Simulation summary

Task: estimate the PBEsol on r2SCAN geometries result for the model's only Pt atom bonded to nine Pt and one O in the electrode in a stack of pair of Pt(111) electrodes separated by amorphous SiO2 (remark: atoms' shifts narrowly missed their lab check; one small model of the interface; the stack has a lower, rebuilt form).
Answer: Pt 4f initial-state BE shift from the mean line within the electrode 0.19 eV